formula	symmetry	system	theory	density of states within about 0.2 eV of the Fermi energy [states/eV per atom]	maximum local spin moment [Bohr magnetons]	highest atom-resolved orbital moment mL in absolute value [Bohr magnetons]
cubic PdErAs	F-43m	in the ErPdSb lattice	PBEsol+SOC	2.586	2.455	3.394